β′-AuZn
functional: PBE
electronic DOS in a window of about ±0.2 eV centered on the Fermi energy: 0.241 states/eV per atom
Fermi velocity averaged over the Fermi surface: 15.22 10⁵ m/s

AlGaInN<sub>3</sub> [#156]
functional: rSCAN
electron effective mass: 0.17 m₀